Simulation summary

Compound; Space group; Theory; Result
AgBiF₄; I4₁/amd, no. 141; PET-MAD-S 1.6 (machine-learned potential); "elastic constant C44 25.65 GPa; Poisson's ratio (Hill average) 0.360; longitudinal speed of sound in a polycrystal 4.025 km/s; transverse speed of sound in a polycrystal 1.882 km/s; elastic Debye temperature 255.1 K"
Mo5Nb3; P4/mmm; PET-OMAD-S (machine-learned potential); "elastic constant C44 61.01 GPa; Poisson's ratio (Hill average) 0.343; longitudinal speed of sound in a polycrystal 5.717 km/s; transverse speed of sound in a polycrystal 2.794 km/s; elastic Debye temperature 370.3 K"
TaIrSi; F-43m; GGA-PBEsol; "elastic constant C44 110.5 GPa; Poisson's ratio (Hill average) 0.327; longitudinal speed of sound in a polycrystal 5.171 km/s; transverse speed of sound in a polycrystal 2.624 km/s; elastic Debye temperature 339.9 K"
Mg₃Al₂O₆; R3m, no. 160; MACE-MPA-0+D3(BJ) (machine-learned potential); "elastic constant C44 45.17 GPa; Poisson's ratio (Hill average) 0.372; longitudinal speed of sound in a polycrystal 8.342 km/s; transverse speed of sound in a polycrystal 3.766 km/s; elastic Debye temperature 573.4 K"
silver orthotellurate; R-3, no. 148; GGA-PBEsol; "elastic constant C44 23.94 GPa; Poisson's ratio (Hill average) 0.386; longitudinal speed of sound in a polycrystal 3.395 km/s; transverse speed of sound in a polycrystal 1.461 km/s; elastic Debye temperature 203.5 K"
WTi₂Pt; P4/mmm, no. 123; PET-OMAD-S (machine-learned potential); "elastic constant C44 71.49 GPa; Poisson's ratio (Hill average) 0.336; longitudinal speed of sound in a polycrystal 4.702 km/s; transverse speed of sound in a polycrystal 2.335 km/s; elastic Debye temperature 314.8 K"
VNi₅; P-62m, no. 189; MACE-MPA-0 (machine-learned potential); "elastic constant C44 65.45 GPa; Poisson's ratio (Hill average) 0.327; longitudinal speed of sound in a polycrystal 6.205 km/s; transverse speed of sound in a polycrystal 3.143 km/s; elastic Debye temperature 470.3 K"
WNbCSn; P-3m1; PET-MAD-S 1.6 (machine-learned potential); "elastic constant C44 88.64 GPa; Poisson's ratio (Hill average) 0.291; longitudinal speed of sound in a polycrystal 4.896 km/s; transverse speed of sound in a polycrystal 2.656 km/s; elastic Debye temperature 355.8 K"
K3TaSeTe3; R3m; GGA-PBEsol; elastic constant C44 5.98 GPa
Ag2TeI6; R-3; PET-OMat-S+D3(BJ) (machine-learned potential); "elastic constant C44 7.12 GPa; Poisson's ratio (Hill average) 0.305"
NbMn; Pm-3m, no. 221; DFT-LDA; "elastic constant C44 65.71 GPa; Poisson's ratio (Hill average) 0.332; longitudinal speed of sound in a polycrystal 6.503 km/s; transverse speed of sound in a polycrystal 3.261 km/s; elastic Debye temperature 457.1 K"
MgTiRuIr; F-43m, no. 216; r²SCAN; "elastic constant C44 91.65 GPa; Poisson's ratio (Hill average) 0.300; longitudinal speed of sound in a polycrystal 5.562 km/s; transverse speed of sound in a polycrystal 2.973 km/s; elastic Debye temperature 405.0 K"
MoCo₅; P-62m, no. 189; PET-OMat-S (machine-learned potential); "elastic constant C44 90.43 GPa; Poisson's ratio (Hill average) 0.265; longitudinal speed of sound in a polycrystal 5.786 km/s; transverse speed of sound in a polycrystal 3.270 km/s; elastic Debye temperature 483.1 K"
Cu₆InSn; P-6m2, no. 187; MACE-MPA-0 (machine-learned potential); "elastic constant C44 38.90 GPa; Poisson's ratio (Hill average) 0.353; longitudinal speed of sound in a polycrystal 4.138 km/s; transverse speed of sound in a polycrystal 1.972 km/s; elastic Debye temperature 271.2 K"
SrCa₂Ga; P4mm, no. 99; PET-OMAD-S (machine-learned potential); "elastic constant C44 17.16 GPa; Poisson's ratio (Hill average) 0.253; longitudinal speed of sound in a polycrystal 3.638 km/s; transverse speed of sound in a polycrystal 2.092 km/s; elastic Debye temperature 213.0 K"
ZnLaLuSiO₆; R3, no. 146; SevenNet-0 (machine-learned potential); "elastic constant C44 54.59 GPa; Poisson's ratio (Hill average) 0.321; longitudinal speed of sound in a polycrystal 5.768 km/s; transverse speed of sound in a polycrystal 2.960 km/s; elastic Debye temperature 440.3 K"
LiSc2NbO6; R3; MACE-MPA-0 (machine-learned potential); "elastic constant C44 50.57 GPa; Poisson's ratio (Hill average) 0.239; longitudinal speed of sound in a polycrystal 6.553 km/s; transverse speed of sound in a polycrystal 3.838 km/s; elastic Debye temperature 553.2 K"
TlAsTe2; R3m; GGA-PBEsol; "elastic constant C44 24.00 GPa; Poisson's ratio (Hill average) 0.282; longitudinal speed of sound in a polycrystal 2.964 km/s; transverse speed of sound in a polycrystal 1.634 km/s; elastic Debye temperature 175.2 K"
GaAlS3; R3c; PET-OMAD-S (machine-learned potential); "elastic constant C44 32.62 GPa; Poisson's ratio (Hill average) 0.311; longitudinal speed of sound in a polycrystal 6.429 km/s; transverse speed of sound in a polycrystal 3.369 km/s; elastic Debye temperature 431.9 K"
CaScCu₂Ge₂; P-3m1, no. 164; SevenNet-0 (machine-learned potential); "elastic constant C44 23.67 GPa; Poisson's ratio (Hill average) 0.329; longitudinal speed of sound in a polycrystal 4.614 km/s; transverse speed of sound in a polycrystal 2.332 km/s; elastic Debye temperature 294.3 K"
Ba₂SrAs₂; P-3m1, no. 164; MACE-MPA-0 (machine-learned potential); "elastic constant C44 18.57 GPa; highest zone-centre vibration of the computed cell 135.0 cm⁻¹; Poisson's ratio (Hill average) 0.332; longitudinal speed of sound in a polycrystal 2.899 km/s; transverse speed of sound in a polycrystal 1.453 km/s; elastic Debye temperature 145.4 K"
Ti₂SnN; R-3m, no. 166; PET-OMAD-S (machine-learned potential); "elastic constant C44 26.51 GPa; Poisson's ratio (Hill average) 0.370; longitudinal speed of sound in a polycrystal 5.339 km/s; transverse speed of sound in a polycrystal 2.427 km/s; elastic Debye temperature 336.9 K"
CdHgZn2Te4; I-4; PET-OMat-S (machine-learned potential); "elastic constant C44 24.00 GPa; Poisson's ratio (Hill average) 0.301; longitudinal speed of sound in a polycrystal 3.182 km/s; transverse speed of sound in a polycrystal 1.698 km/s; elastic Debye temperature 176.3 K"
TaNb₅N₆; R32, no. 155; SevenNet-l3i5 (machine-learned potential); "elastic constant C44 174.0 GPa; Poisson's ratio (Hill average) 0.269; longitudinal speed of sound in a polycrystal 8.000 km/s; transverse speed of sound in a polycrystal 4.494 km/s; elastic Debye temperature 667.9 K"